DFT results

r²SCAN predicts that Sc₂Mo₂C₃ [C2/m] has a ρ_calc of 5.79 g/cm^3, a cohesive energy of the solid of 6.55 eV atom⁻¹ and a density of states at the Fermi level of 0.323 per eV per atom. r²SCAN predicts that Sc₆Sn₂O [Fm-3m] has a bulk elastic modulus of 85 GPa.